Calculated properties

Calculations on cubic NiFe4Cr (F-43m) with DFT-PBEsol (remark: doubtful) yield a lowest optical phonon at the zone centre (negative if imaginary) of 95.51 cm⁻¹.